Simulation summary

NbC [Fm-3m], Sb migration by the vacancy mechanism, on Nb's site, paired with a vacancy of Nb; PBEsol on r2SCAN geometries (remark: the same calculation in r2SCAN missed its lab check; the ideal crystal is unstable in this method); extrinsic diffusion activation energy (fixed vacancy concentration) 4.99 eV
NbB2 [P6/mmm], La migration by the vacancy mechanism, on Nb's site, paired with a vacancy of Nb; RPBE on r2SCAN geometries (remark: the same calculation in r2SCAN missed its lab check); extrinsic diffusion activation energy (fixed vacancy concentration) 5.53 eV
orthorhombic titanium monosilicide [Pnma, no. 62], iridium diffusion via vacancies, replacing titanium, paired with a titanium vacancy, with b < c < a; RPBE on r2SCAN geometries (remark: the same calculation in r2SCAN missed its lab check); extrinsic diffusion activation energy (fixed vacancy concentration) 2.57 eV
cubic trinickel silicide [Pm-3m, no. 221], cobalt diffusion via vacancies, substitutional on the Ni site, paired with V_Ni; r2SCAN (remark: this method missed its lab check; an upper bound); extrinsic diffusion activation energy (fixed vacancy concentration) 1.13 eV
cubic cobalt disilicide [Fm-3m, no. 225], indium diffusion via vacancies, substitutional on the Si site, paired with V_Si; r2SCAN (remark: this method missed its lab check; may not be converged with the cell's size); extrinsic diffusion activation energy (fixed vacancy concentration) 1.10 eV
hexagonal tantalum nitride [P-6m2, no. 187], osmium diffusion via vacancies, substitutional on the N site, paired with V_N; RPBE on r2SCAN geometries (remark: the same calculation in r2SCAN missed its lab check; may not be converged with the cell's size); extrinsic diffusion activation energy (fixed vacancy concentration) 1.30 eV
orthorhombic molybdenum mononitride [Pnma, no. 62], rhenium diffusion via vacancies, replacing molybdenum, paired with a molybdenum vacancy, with b < c < a; PBEsol on r2SCAN geometries (remark: the same calculation in r2SCAN missed its lab check; the perfect host can distort, which makes this less sure); extrinsic diffusion activation energy (fixed vacancy concentration) 2.88 eV
HfB2 [P6/mmm], Sn migration by the vacancy mechanism, on Hf's site, paired with a vacancy of Hf; PBEsol on r2SCAN geometries (remark: the same calculation in r2SCAN missed its lab check; may not be converged with the cell's size; an upper bound); extrinsic diffusion activation energy (fixed vacancy concentration) 5.23 eV
tetragonal niobium trialuminide [I4/mmm, no. 139], manganese diffusion via vacancies, substitutional on the Al site, paired with V_Al; RPBE on r2SCAN geometries (remark: the same calculation in r2SCAN missed its lab check); extrinsic diffusion activation energy (fixed vacancy concentration) 1.22 eV
cubic titanium nitride [Fm-3m, no. 225], osmium diffusion via vacancies, substitutional on the N site, paired with V_N; PBEsol on r2SCAN geometries (remark: the same calculation in r2SCAN missed its lab check); extrinsic diffusion activation energy (fixed vacancy concentration) 2.34 eV
cubic AlIr [Pm-3m, no. 221], lanthanum diffusion via vacancies, substitutional on the Al site, paired with V_Al; optB86b-vdW on r2SCAN geometries (remark: the same calculation in r2SCAN missed its lab check; an upper bound); extrinsic diffusion activation energy (fixed vacancy concentration) 1.75 eV
Mo3Si [Pm-3n], Zr migration by the vacancy mechanism, on Mo's site, paired with a vacancy of Mo; r2SCAN (remark: this method missed its lab check); extrinsic diffusion activation energy (fixed vacancy concentration) 3.09 eV